DFT results

When a single Sb adatom on monolayer MoS2 (unreacted with the surface) is calculated with DFT-PBEsol (remark: the same calculation in r2SCAN+rVV10 missed its lab check), the binding energy against the free atom (positive if bound) is 0.47 eV.
We ran DFT-r2SCAN on an O atom (bonded to 2 Ga and 2 Zn; to 1 Ga and 3 Zn without the defect; 2.40 Å from the defect) at an O vacancy holding one H (charge +1; as H on metal; the missing O was bonded to 1 Ga and 3 Zn; nearest metals Ga at 1.7 Å, Zn at 1.9 Å, Zn at 2.5 Å, Zn at 2.6 Å and Zn at 3.2 Å) in a-In–Ga–Zn–O with cation ratio In:Ga:Zn = 1:1:4 (remark: such values missed their lab check; a learned potential made the glass; includes a lasting rearrangement of the glass) and found that its quadrupole coupling C_Q of ¹⁷O is -2.50 MHz and its field-gradient asymmetry η is 0.47.